Calculated properties

Within r2SCAN+rVV10, amorphous Sb23Ge9In5Se63 (remark: a learned potential made the glass; its conductivities tend to be high) is found to have a 300 K min. thermal conductivity (Cahill-Pohl) of 0.26 W/(m·K), a Cahill minimum lattice thermal conductivity κ_min at high temperature of 0.27 W/(m·K), a longitudinal acoustic (LA) sound velocity vLA of 2.29 km s⁻¹ and a vT of 1.20 km s⁻¹.

amorphous Zn78In14Sn8 oxide was studied in r2SCAN+rVV10 (remark: a learned potential made the glass), where its 300 K min. thermal conductivity (Cahill-Pohl) equals 0.93 W/(m·K), its Cahill minimum lattice thermal conductivity κ_min at high temperature equals 1.0 W/(m·K), its longitudinal acoustic (LA) sound velocity vLA equals 5.09 km s⁻¹ and its vT equals 2.50 km s⁻¹.

amorphous antimony-tellurium (49 at.% Sb and 51 at.% Te) was studied in r2SCAN+rVV10 (remark: a learned potential made the glass; its conductivities tend to be high), where its 300 K min. thermal conductivity (Cahill-Pohl) equals 0.24 W/(m·K), its Cahill minimum lattice thermal conductivity κ_min at high temperature equals 0.24 W/(m·K), its longitudinal acoustic (LA) sound velocity vLA equals 2.27 km s⁻¹ and its vT equals 1.21 km s⁻¹.

Within r2SCAN+rVV10, amorphous Hf31.5Mg6O49.4N13.1 (remark: a learned potential made the glass) is found to have a 300 K min. thermal conductivity (Cahill-Pohl) of 0.92 W/(m·K), a Cahill minimum lattice thermal conductivity κ_min at high temperature of 1.0 W/(m·K), a longitudinal acoustic (LA) sound velocity vLA of 4.87 km s⁻¹ and a vT of 2.52 km s⁻¹.